Computed values

At the PBEsol level, the (100) surface of Ba2CaS3 [Immm] (8.6 Å film) shows an electron affinity of 1.87 eV.

According to PBEsol, a (010) slab of monoclinic ZnCd2PbSe4 [Cm] (10.6 Å thick film) has an electron affinity of 4.01 eV.

At the rev-vdW-DF2 level, a freestanding sheet of orthorhombic germanium telluride (GeTe) [P2_12_12_1] (1 monolayer) shows an electron affinity of 3.83 eV. Experiment gives GeTe (R3m) an electron affinity of 4.2 eV (2e+20 carriers per cm³, from Al-Al2O3-GeTe junction, tunnelling).

According to HISS, the (010) surface of Cd2SnO4 [Pbam] (9.9 Å film) has an electron affinity of 4.22 eV.

At the r²SCAN level, the (100) surface of Cd4SnS5 [I4/mmm] (7.7 Å film) shows an electron affinity of 4.38 eV.

At the HISS level, a (10-11) slab of α-quartz germanium dioxide [P3_121] (13.8 Å thick film) shows an electron affinity of 6.38 eV.

According to r2SCAN+D3(BJ)-ATM, a (11-20) slab of trigonal NaKPH [P3m1] (9.9 Å thick film) has an electron affinity of 2.01 eV.

At the LDA level, the (010) surface of CuGeSiP3 [Cm] (3.7 Å film) shows an electron affinity of 4.59 eV.